DFT results

Formula, Space group, System, Method, Remark, Calculated band gap [eV], observed
monoclinic Cd3SSeTe, #8, -, revPBE, -, 0.52, -
tetragonal Sc2InGaAl2N6, #99, 1/1 superlattice, GGA-PBE, -, 0.58, -
SnSeTe, -, 2D form, revPBE+D3(BJ), -, 0.00, -
orthorhombic CrNi3, #59, -, GGA-PBE, not the ground state, 0.00, -
monoclinic MgZnSSe, #6, 2/2 superlattice, GGA-PBE, -, 1.92, -
Zr4CN3, C2/m, -, LDA, -, 0.00, -
monoclinic ordered Zr0.5Ti0.5N, #12, -, r²SCAN+rVV10, -, 0.00, -
orthorhombic TiTaSiGe, #25, -, GGA-PBE, -, 0.00, -
orthorhombic KLaTi2O6, #25, -, GGA-PBEsol, -, 1.83, -
BiSbSe3, -, 2D form, PBE+D3(BJ), -, 0.73, -
tetragonal MgZnCd2O4, #115, 1/1 superlattice, HSE, -, 1.91, -
hexagonal WMoCo3Ni3, #187, 1/1 superlattice, RPBE, -, 0.00, -
tetragonal BaSrMoWO6, #123, 2/2 superlattice, GGA-PBE, -, 0.00, -
GaS, -, "sheet, two layers, parallel, S over Ga", HSE06@PBE, -, 2.82, -
ZrTe2, -, "2D form, bilayer, parallel stacking, Te over Te", GGA-PBE, -, 0.00, -
TiSnS2TeSe, P3m1, 2 + 2 superlattice, rev-vdW-DF2, -, 0.00, -
zinc-blende GaP, F-43m, -, GGA-PBE, -, 1.55, "band gap 2.2 eV (zincblende, 300 K)"
hexagonal NiSe, -, -, RPBE, -, 0.00, -
rhombohedral MgZnSnSiO6, #146, 2/2 superlattice, HSE06@PBE, -, 4.45, -
trigonal CdZnSeTe, #156, -, GGA-PBEsol, -, 0.69, -
HfTiO4, P2/c, 2 + 2 superlattice, HSE03, -, 4.28, "HfTiO4 (orthorhombic, Pbcn): optical gap 3.42 eV (nanostructure, nanocrystalline sputtered film, allowed indirect transition, optical transmission)"
SnSb2Se2Te2, -, 2D form, HSE06@PBE, -, 0.45, -
monoclinic ordered Hf0.5Zr0.5O2, #7, 1/1 superlattice, GW (G0W0 from PBE), -, 5.58, -
orthorhombic PtPdGe2, #26, -, GGA-PBE, -, 0.00, -